{"formula": "SiO2(101) (α-cristobalite, 4.9 single SiOH/nm²)", "case": "HfCl4 adsorbed on a full inhibitor layer of (dimethylamino)trimethylsilane (bound by SiMe3(NMe2) + H* → SiC3H9* + C2H7N; 2.5 per nm²), less one molecule per cell,, 1.63 nm² cell", "xc": "ωB97M-V//r2SCAN+rVV10", "remark": "not checked against measurements", "adsorption energy for molecular (undissociated) adsorption, negative if favourable [eV]": -1.22}
{"formula": "W(110) (clean surface)", "case": "reaction [C4H9S]* + WF6 → F* + [C4H9S]WF5* at a full inhibitor layer of butanethiol (bound by BuSH → C4H9S* + ½ H2; 6.1 per nm²), 1.48 nm² cell, gas at 10 Pa", "xc": "transition-state theory on r2SCAN+rVV10", "remark": "not checked against measurements; a higher saddle may lie on the way; an inhibitor lifts off the surface, over an unknown barrier; from a constrained structure, not a true saddle; includes a rearrangement of the surface; the top may be a constrained point on the way into the layer; with estimated vibrations", "log10 of the rate constant of the reverse reaction in s⁻¹ at 400 °C": 6.5}
{"formula": "a-HfO2 (6.7 OH/nm²)", "case": "reaction [C6H6N]* + Hf(OiPr)4 → OiPr* + [C6H6N]Hf(OiPr)3 (Hf(OiPr)4 = tetraisopropoxohafnium) at a full inhibitor layer of aniline (bound by aniline + OH* → C6H6N* + H2O; 4.2 per nm²), 1.19 nm² cell, gas at 10 Pa", "xc": "transition-state theory on rev-vdW-DF2//r2SCAN+rVV10", "remark": "not checked against measurements; one patch of a glass that a learned potential made; the separated products may be too high; with estimated vibrations", "EA (Arrhenius) for volatile product desorption at 250 °C [eV]": 0.85, "decadic logarithm of the rate constant for release of the gaseous product from the surface in s⁻¹ at 250 °C": 12.1}
{"formula": "H/O/TiN(111) with a full O layer on the next-layer N sites and an H:O ratio of 1:3, H sitting on O", "case": "reaction Ru(PhEt)(Et-chd) → Ru(PhEt)* + Et-chd (with further changes of bonds; Ru(PhEt)(Et-chd) = (1-ethyl-1,4-cyclohexadiene)(ethylbenzene)ruthenium), 0.93 nm² cell", "xc": "optB88-vdW//r2SCAN+rVV10", "remark": "r2SCAN+rVV10 missed its lab check on barriers; from a constrained structure, not a true saddle", "transition-state energy referenced to the reactants at infinite separation [eV]": -0.30}
{"formula": "amorphous Al2O3 with 7.2 OH per nm²", "case": "reaction O-H* + MoCl5 → O-MoCl4* + HCl at a full inhibitor layer of octylphosphonic acid (bound by OctPO3H2 → OctPO3H2*; 4.5 per nm²), 1.11 nm² cell", "xc": "rev-vdW-DF2//r2SCAN+rVV10", "remark": "not checked against measurements; from a constrained structure, not a true saddle; one patch of a glass that a learned potential made; the reference layer relaxed to a lower form; the slab has a lower form", "transition-state energy referenced to the reactants at infinite separation [eV]": 4.82, "activation energy Ea referenced to the adsorbed state [eV]": 5.30, "ΔETS, inhibited minus uninhibited surface, each at its best site [eV]": 5.83}
{"formula": "Cu(111) (clean surface)", "case": "reaction RuO4 → RuO3* + O* at a full inhibitor layer of isopropanol (bound by iPrOH → C3H7O* + ½ H2; 3.4 per nm²), less one molecule per cell,, 1.48 nm² cell", "xc": "r2SCAN+rVV10", "Bader net atomic charge of the reacting Ru at the saddle point [e]": 1.50, "Bader net atomic charge of the reacting O at the saddle point [e]": -1.03}
{"formula": "Ru(0001) (clean surface)", "case": "reaction Co(CO)3(NO) → Co(CO)3* + NO* at a full inhibitor layer of (dimethylamino)trimethylsilane (bound by SiMe3(NMe2) → SiC5H14N* + ½ H2; 1.9 per nm²), 1.57 nm² cell, gas at 10 Pa", "xc": "transition-state theory on r2SCAN+rVV10", "remark": "not checked against measurements; from a constrained structure, not a true saddle; the inhibitors move aside, over an unknown barrier; the rate leaves out the wait in a deeper state, so may be far too fast; the top may be a constrained point on the way into the layer; with estimated vibrations", "lg(A/s⁻¹) for the forward reaction of the adsorbed reactant, T = 250 °C": 12.1, "log10 of the surface reaction rate constant relative to the adsorbed state, k in s⁻¹, T = 250 °C": 5.2}
{"formula": "amorphous MoO3 with 4.1 × 10¹⁴ OH/cm² (model of Mo native oxide)", "case": "MoO2Cl2 adsorbed on a full inhibitor layer of pyridine (bound by pyridine → C5H4N* + H*; 2.0 per nm²), less one molecule per cell,, 1.46 nm² cell", "xc": "rev-vdW-DF2//r2SCAN+rVV10", "remark": "not checked against measurements; a better pose may have been missed; its electronic state is in doubt; one patch of a glass that a learned potential made", "adsorption energy for molecular (undissociated) adsorption, negative if favourable [eV]": -1.00}
{"formula": "bare Mo(110)", "case": "reaction ZnEt2 → C4H9Zn* + H* (by C-H scission; ZnEt2 = diethylzinc) at a full inhibitor layer of butanethiol (bound by BuSH → C4H9S* + ½ H2; 5.9 per nm²), 1.54 nm² cell, gas at 10 Pa", "xc": "transition-state theory on rev-vdW-DF2//r2SCAN+rVV10", "remark": "not checked against measurements; from a constrained structure, not a true saddle; other bonds change too; the inhibitors move aside, over an unknown barrier; the top may be a constrained point on the way into the layer; with estimated vibrations", "log10 of the rate constant of the reverse reaction in s⁻¹ at 250 °C": -2.0}